{"formula": "Ge2BiSb3Te8", "sg": "Pm", "xc": "MACE-MPA-0 (machine-learned potential)", "formation energy [eV per atom]": -0.03}
{"formula": "barium strontium silver arsenide BaSrAg4As4", "sg": "I41/amd, tetragonal", "xc": "r²SCAN", "remark": "doubtful: it includes the strain energy of another functional's geometry", "formation energy [eV per atom]": -0.55}
{"formula": "Hf8Al3Ga", "sg": "P422", "xc": "AM05", "remark": "doubtful: it includes the strain energy of another functional's geometry", "formation energy [eV per atom]": -0.31}
{"formula": "BiSb3Se4Te2", "sg": "Pm, monoclinic", "xc": "r²SCAN+rVV10", "remark": "doubtful: it includes the strain energy of another functional's geometry", "formation energy [eV per atom]": -0.23}
{"formula": "Y3Sc4N7", "sg": "R3m", "xc": "GGA-PBE", "remark": "doubtful: it includes the strain energy of another functional's geometry", "formation energy [eV per atom]": -1.79}
{"formula": "cadmium chloride CdCl2", "sg": "R-3m, rhombohedral", "case": "two-dimensional (2D) nanosheet, number of layers: 1", "xc": "PBE+D3(BJ)", "formation energy [eV per atom]": -1.15}
{"formula": "Li4H8O4BrCl3", "sg": "Pm, monoclinic", "xc": "GGA-PBEsol", "formation energy [eV per atom]": -1.42}
{"formula": "tantalum platinum selenide TaPtSe4", "sg": "C2/c, monoclinic", "xc": "optB88-vdW", "remark": "doubtful: it includes the strain energy of another functional's geometry", "formation energy [eV per atom]": -0.51}
{"formula": "InGa5AsSb5", "sg": "Cm, monoclinic", "xc": "PET-OMat-S (machine-learned potential)", "formation energy [eV per atom]": -0.15}
{"formula": "WMo2", "sg": "Fmmm", "xc": "GGA-PBEsol", "formation energy [eV per atom]": 0.00}
{"formula": "Fe2Ni3", "sg": "Immm", "xc": "DFT-LDA", "remark": "doubtful: it includes the strain energy of another functional's geometry", "formation energy [eV per atom]": 0.01}
{"formula": "Co3Ag3Cu3In2Pd", "sg": "P3m1, trigonal", "xc": "GGA-PBEsol", "formation energy [eV per atom]": 0.19}